1. tetragonal Pd$_2$MoO$_6$ [P4$_2$/mnm, No. 136]: r²SCAN E_above_hull 95 meV/atom, cohesive energy per atom 4.54 eV per atom, D$_{calc}$ 6.70 g/cc